DFT results

At the optB86b-vdW level, CdThF₆ (Fm-3m) shows a directionally averaged hole effective mass (harmonic mean) of 1.052 m₀.
At the DFT (LDA) level, Pb₃Zr₂HfO₉ (P3m1) shows a directionally averaged hole effective mass (harmonic mean) of 0.918 m₀.
At the DFT (PBEsol) level, Sr₂AuP (R-3m) shows a directionally averaged hole effective mass (harmonic mean) of 0.603 m₀, a VRH shear modulus G of 18.86 GPa, a Hill Young's modulus E_H of 47.99 GPa, an energy per atom referenced to the Fm-3m structure of 59.53 meV/atom and a Hill-averaged Poisson ratio of 0.272.
According to r2SCAN+rVV10, Sn₆AsP₅ (Cm) has a directionally averaged hole effective mass (harmonic mean) of 0.224 m₀, a highest phonon frequency at q = 0 for the cell used in the calculation of 317.4 cm-1 and an energy of mixing ΔE_mix (reference states: SnP and SnAs, both in space group C2/m) of 1.62 meV/atom.
According to DFT (LDA), HfTiN2O (I4mm) has a directionally averaged hole effective mass (harmonic mean) of 0.528 m₀.
According to DFT (PBEsol), InSbO₃ (Pna2₁) has a directionally averaged hole effective mass (harmonic mean) of 1.448 m₀, a VRH shear modulus G of 19.39 GPa, a Hill Young's modulus E_H of 47.78 GPa, a highest phonon frequency at q = 0 for the cell used in the calculation of 673.8 cm-1, a Hill-averaged Poisson ratio of 0.232 and a speed of sound (longitudinal, polycrystalline) of 3.259 km/s.
At the r2SCAN+D3(BJ) level, bismuth antimonate (BiSbO₄) (Cm) shows a directionally averaged hole effective mass (harmonic mean) of 1.224 m₀.
According to DFT (PBEsol), InAlGaAs2P (Cm) has a directionally averaged hole effective mass (harmonic mean) of 0.131 m₀, a VRH shear modulus G of 36.83 GPa, a Hill Young's modulus E_H of 93.67 GPa, a highest phonon frequency at q = 0 for the cell used in the calculation of 374.0 cm-1, an energy of mixing ΔE_mix (reference states: InAl₂As₂P and InGa₂As₂P, both in space group P3m1) of 2.043 meV/atom and a Hill-averaged Poisson ratio of 0.272.
At the MS2 level, NaLiSrSiO₄ (I-4) shows a directionally averaged hole effective mass (harmonic mean) of 6.488 m₀.
At the DFT (PBEsol) level, LaAlS2 (P21/m) shows a directionally averaged hole effective mass (harmonic mean) of 0.781 m₀, a VRH shear modulus G of 45.40 GPa, a Hill Young's modulus E_H of 112.0 GPa, a highest phonon frequency at q = 0 for the cell used in the calculation of 404.6 cm-1, a Hill-averaged Poisson ratio of 0.234 and a speed of sound (longitudinal, polycrystalline) of 5.327 km/s.
At the DFT (LDA) level, Ca₄As₂HI (R-3m) shows a directionally averaged hole effective mass (harmonic mean) of 0.719 m₀.
According to HLE17, Ga4Se5S (Cm) (remark: doubtful) has a directionally averaged hole effective mass (harmonic mean) of 1.141 m₀.
According to DFT (PBEsol), ScGa₄N₅ (I4/m) (remark: doubtful) has a directionally averaged hole effective mass (harmonic mean) of 0.526 m₀.
At the SG4 level, Na₂RbPS₄ (I-42m) shows a directionally averaged hole effective mass (harmonic mean) of 1.590 m₀, a VRH shear modulus G of 9.63 GPa, a Hill Young's modulus E_H of 25.34 GPa, an elastic stiffness constant C11 of 49.20 GPa and an elastic stiffness constant C12 of 15.96 GPa.
According to vdW-DF3-opt2, lanthanum disilicate (La₂Si₂O₇) (C2/m) (remark: doubtful) has a directionally averaged hole effective mass (harmonic mean) of 2.332 m₀.
At the r2SCAN+rVV10 level, Bi₄As₂S₃ (P-3m1) shows a directionally averaged hole effective mass (harmonic mean) of 0.257 m₀.
At the DFT (LDA) level, HSbS2 (C2/m) (remark: doubtful) shows a directionally averaged hole effective mass (harmonic mean) of 0.840 m₀.
At the DFT (PBEsol) level, MgSiAs2 (Pna21) shows a directionally averaged hole effective mass (harmonic mean) of 0.288 m₀, a VRH shear modulus G of 26.60 GPa, a Hill Young's modulus E_H of 69.79 GPa, a Hill-averaged Poisson ratio of 0.312 and a speed of sound (longitudinal, polycrystalline) of 5.211 km/s.
According to mBEEF, Ga₂AlP₂As (Imm2) has a directionally averaged hole effective mass (harmonic mean) of 0.251 m₀.
At the DFT (r2SCAN) level, K₆OTe₂ (Fm-3m) (remark: doubtful) shows a directionally averaged hole effective mass (harmonic mean) of 0.813 m₀.
At the DFT (r2SCAN) level, RbCd₄P₂As (P4/mmm) shows a directionally averaged hole effective mass (harmonic mean) of 0.228 m₀.
According to WC, RbInSbH (P3m1) has a directionally averaged hole effective mass (harmonic mean) of 0.124 m₀.
According to MGGAC, Cs₂PtF₄Cl₂ (I4/mmm) has a directionally averaged hole effective mass (harmonic mean) of 2.620 m₀.
According to SCAN, SrLiN (I4mm) has a directionally averaged hole effective mass (harmonic mean) of 0.771 m₀.